Computed values

| compound | symmetry | case | theory | remark | result | expt. |
|---|---|---|---|---|---|---|
| monoclinic ZnSiO3 | C2/m | chlorine substitutional on oxygen (Cl_O) (next to 2 Si and 1 Zn), site fraction 1/18 | DFT (PBE) | - | a 11.19 angstrom; length of lattice vector b 2.863 angstrom; unit cell dimension c 7.605 angstrom; average nearest-neighbor distance at the 3-coordinate dopant site 2.365 angstrom; relative change in mean atomic volume 5.103 % | - |
| trigonal WMoSSe3 | P3m1 | - | HSEsol | - | theoretical max. energy gap near EF 1.189 eV; theoretical E_LUMO − E_HOMO 1.189 eV | - |
| (11-20)-oriented rhombohedral ordered Cd0.5Zn0.5Te surface | R3m | 6.8-Å-thick slab | PBE0@PBE | - | conduction band minimum below the vacuum level 3.14 eV | - |
| Pt2Si | I4/mmm | - | DFT-LDA | doubtful: it includes the strain energy of another functional's geometry | ΔEf -0.72 eV/atom | formation enthalpy = -213 kJ/mol (298 K) |
| V2MoWO8 | P1 | - | DFT (PBE) | - | largest atomic spin magnetic moment 1.621 Bohr magnetons | - |
| (11-20)-oriented hexagonal MoP surface | - | 4.9-Å-thick slab | DFT (PBE) | doubtful | electronic DOS in a window of about ±0.2 eV centered on the Fermi energy 0.391 states/eV per atom | - |
| rhombohedral Hf2CoAuSn2 | R3m | - | DFT (PBEsol) | - | harmonic mean of the directional hole effective masses 0.454 m₀; Hill-averaged shear modulus GH 69.25 GPa; polycrystalline Young's modulus (Hill) 178.1 GPa; elastic stiffness constant C11 226.1 GPa; elastic stiffness constant C12 99.40 GPa | - |
| WMoS4 | - | In substituting for Mo in a sheet, under +1% of biaxial strain in its plane, 25% In | DFT (PBEsol) | doubtful: the moment doesn't fit the electron count, so bands are partly filled on this k-mesh | cell spin magnetic moment 0.604 Bohr magnetons; largest atomic spin magnetic moment 0.117 Bohr magnetons | - |